* ScCuOTe [Pmm2], under biaxial strain of +1% in the (001) plane: PBEsol (remark: without LO-TO splitting) highest phonon wavenumber at q = 0 (without LO–TO splitting) 390 cm⁻¹
* CaZnTi<sub>2</sub>O<sub>6</sub> [P4/mmm]: PBE formation energy from the elements -2.49 eV/atom
* Hf<sub>2</sub>ZrTiO<sub>8</sub> [Pmm2], at a pressure of 3 GPa: PBE theoretical band gap E<sub>g</sub> 2.75 eV
* MoSi<sub>3</sub>C<sub>4</sub> [P3m1]: MACE-MPA-0 (machine-learned potential) (remark: without LO-TO splitting) highest phonon wavenumber at q = 0 (without LO–TO splitting) 799 cm⁻¹